Sr₂CrTiO₆ [Fm3̄m] / r²SCAN+rVV10 (remark: doubtful: it includes the strain energy of another functional's geometry) / formation energy per atom -3.15 eV atom⁻¹
Ba₃O₂Se [I4/mmm] / LDA / formation energy per atom -2.49 eV atom⁻¹
Co₆MoSi₆ [P6/mmm] / PBE / formation energy per atom -0.47 eV atom⁻¹
W₂V₂SeTe₇ [Pm] / rev-vdW-DF2 / formation energy per atom -0.24 eV atom⁻¹